HSE06 gives C12H11NO2S (space group P-1) a calculated least direct gap of 3.23 eV and a calculated band gap with spin-orbit coupling of 3.16 eV.
r2SCAN predicts that Rb2NiCo2S4 (space group Fmmm) has an energy above hull of 38 meV/atom, a cohesive energy of 3.86 eV/atom and a density of 3.95 g/cm³.